{"formula": "Y2AlGaO6", "sg": "R3", "xc": "r²SCAN", "hole effective mass (harmonic mean over directions) [mₑ]": 1.142, "modulus of rigidity (Hill average) [GPa]": 88.39, "aggregate Young's modulus Y (VRH) [GPa]": 222.0, "elastic constant C11 [GPa]": 360.1, "elastic constant C12 [GPa]": 179.7, "elastic constant C13 [GPa]": 83.47}
{"formula": "AlPO4", "sg": "P2_1", "experiment": "AlPO4 (phase not stated): formation enthalpy = -1733.8 kJ/mol (single crystal, 298 K)", "xc": "MACE-MPA-0 (machine-learned potential)", "formation energy per atom [eV/atom]": -2.84}
{"formula": "TiSn2SiO8", "sg": "P3m1", "xc": "WC", "remark": "doubtful: it includes the strain energy of another functional's geometry", "energy relative to the composition-weighted average of TiSi3O8 and TiSn3O8 in their P3m1 forms [meV/atom]": 8.287}
{"formula": "LiZnPTeSe3", "sg": "P1", "xc": "GGA-PBEsol", "formation energy per atom [eV/atom]": -0.40}
{"formula": "PbSnSe3", "sg": "R3m", "xc": "rev-vdW-DF2", "formation energy per atom [eV/atom]": -0.37}
{"formula": "ordered Sn0.25Si0.25Ge0.5", "sg": "I-42d", "case": "Sb_Ge center, site fraction 1/16", "xc": "r²SCAN", "remark": "doubtful", "substitutional energy [eV]": 0.85}
{"formula": "ordered GaTe0.75Se0.25", "sg": "P3m1", "case": "Br_Te center (site 2 of 3), site fraction 1/12", "xc": "PBE+D3(BJ)", "remark": "doubtful", "substitutional energy [eV]": -0.03}
{"formula": "ordered Ge0.75Si0.25", "sg": "P3m1", "case": "Va_Ge (q = 0) center (site 4 of 9), 36-atom simulation cell, Ge-rich chemical potentials", "xc": "r²SCAN", "remark": "doubtful: it includes the strain energy of another functional's geometry", "defect formation energy [eV]": 3.15}
{"formula": "ordered GeS0.5Se0.5", "sg": "P2_1/m", "xc": "rev-vdW-DF2", "mean atomic volume [A^3/atom]": 22.2}
{"formula": "HfZrTi2W8", "sg": "P3m1", "xc": "GGA-PBE", "DOS near E_F (about ±0.4 eV) [states/eV per atom]": 0.583, "modulus of rigidity (Hill average) [GPa]": 83.06, "aggregate Young's modulus Y (VRH) [GPa]": 220.7, "elastic constant C11 [GPa]": 346.5, "elastic constant C12 [GPa]": 153.0, "elastic constant C13 [GPa]": 149.2}
{"formula": "SnPtSSe3", "sg": "P3m1", "xc": "PBE+D3(BJ)", "length of lattice vector a [Å]": 3.772, "c-axis lattice parameter [Å]": 10.66}
{"formula": "L12 FePd3", "sg": "Pm-3m", "case": "(111) facet, 6.6 Å slab", "xc": "PET-OMat-S (machine-learned potential)", "surface energy γ [J/m2]": 1.46}
{"formula": "WMoTe4", "sg": "Cm", "case": "sheet, 2 layers", "xc": "vdW-DF-cx", "remark": "doubtful", "hole effective mass (harmonic mean over directions) [mₑ]": 0.553}
{"formula": "RhAsI", "sg": "P3m1", "xc": "PBE+D3(BJ)", "DOS near E_F (about ±0.2 eV) [states/eV per atom]": 0.493, "avg. Fermi velocity v_F [10⁵ m/s]": 4.970, "modulus of rigidity (Hill average) [GPa]": 20.67, "aggregate Young's modulus Y (VRH) [GPa]": 55.42, "elastic constant C11 [GPa]": 115.0, "elastic constant C12 [GPa]": 48.50}
{"formula": "C49 HfSi2", "sg": "Cmcm", "case": "(110) surface, 3.6 Å film", "experiment": "HfSi2 (Cmcm): work function = 4.51 eV (298 K)", "xc": "GGA-PBE", "work function [eV]": 3.29}
{"formula": "MgCdTe2", "sg": "P3m1", "case": "(11-20) surface, 4.6 Å film", "xc": "GGA-PBE", "computed VBM–CBM gap [eV]": 2.54}
{"formula": "BiSb3S2Te4", "case": "two-dimensional structure", "xc": "HSE06@PBE", "ionization potential (IP) [eV]": 5.18}
{"formula": "TiSi", "sg": "Cmmm", "case": "(100) facet, 5.4 Å slab", "xc": "GGA-PBE", "remark": "doubtful: it includes the strain energy of another functional's geometry", "surface energy γ [J/m2]": 1.49}
{"formula": "AgGaSeTe", "sg": "Cm", "case": "(010) facet, 4.0 Å slab", "xc": "optB88-vdW", "remark": "doubtful: the cells may differ in a second way, such as a distortion that only some of them made, so their differences needn't come from the stated change", "DOS near E_F (about ±0.2 eV) [states/eV per atom]": 0.250}
{"formula": "Cr2SbBr2I", "sg": "Pmm2", "xc": "rev-vdW-DF2", "spin polarization P close to the Fermi level [%]": 83.65, "largest atomic spin magnetic moment [Bohr magnetons]": 3.368}
{"formula": "lautite (CuAsS)", "case": "P_S center, site fraction 1/8", "xc": "r²SCAN", "substitutional energy [eV]": 0.75}
{"formula": "clinobisvanite (BiVO4)", "xc": "WC", "computed maximum bandgap in the neighbourhood of the Fermi energy [eV]": 2.125, "computed E_LUMO − E_HOMO [eV]": 2.125}
{"formula": "2H-CuGaO2", "sg": "P6_3/mmc", "case": "Ga_Cu (q = 0) center, 32-atom host supercell", "xc": "GGA-PBEsol", "mean radial displacement of the defect's first coordination shell (positive outward) [Å]": 0.091, "maximum atomic displacement in the host lattice [Å]": 0.096}
{"formula": "GeSiO4", "sg": "P21/c", "case": "(010) surface, 4.4 Å film", "xc": "revPBE+D3", "remark": "doubtful: it includes the strain energy of another functional's geometry", "surface energy γ [J/m2]": 1.23}